Crystal	Case	Functional	Remark	¹⁷O quadrupolar coupling constant C_Q [MHz]	EFG asymmetry parameter η
low-density a-InGaZnO4 (ρ = 5.24 g/cm³)	O atom (bonded to 1 In, 1 Ga and 1 Zn; 2.94 Å from the defect) at an O vacancy holding one H (charge +1; as H on metal; the missing O was bonded to 1 In, 1 Ga and 1 Zn; nearest metals Zn at 1.9 Å, In at 2.2 Å, Zn at 2.7 Å, Ga at 2.9 Å and In at 3.2 Å)	r²SCAN	such values missed their lab check; a learned potential made the glass	5.71	0.24